Q: What does HSE give for substitutional Ge on the Ga site paired with F in an interstitial position (Ge_Ga–F_i) in α-gallium nitride (charge +1, spin 1/2, about C1 symmetry, nucleus: Ga with 4 N at 1.94 to 1.96 Å, 1.95 Å from the atom with the most spin) (remark: this charge is never the stable one)?
A: The nuclear quadrupole coupling constant (NQCC) of gallium-69 is 17.4 MHz, the electric field gradient asymmetry parameter is 0.69, the spin density integrated over the atom's Voronoi cell is -0.007 electrons, the integrated s spin density inside the atomic PAW sphere is -0.004 electrons, the Np↑ − Np↓ in the atom's PAW sphere is -0.010 electrons and the atomic d spin population ρd (PAW sphere) is 0.004 electrons.